Ir2FeTi3(110) slab (space group P4/mmm, no. 123), 6.2 Å slab by r2SCAN+rVV10 → workfunction 4.4 eV